DFT results

At the r²SCAN with HSE06 band edges level, the point defect Pd(La) in rhombohedral lanthanum aluminium oxide (remark: such peaks were too low in GaN) shows an emission peak if radiative (electron capture at charge -1) of 1.49 eV.